Computed values

According to r2SCAN, NbGeAs (P4/nmm) has a mean atomic volume of 17.0 Å3/atom.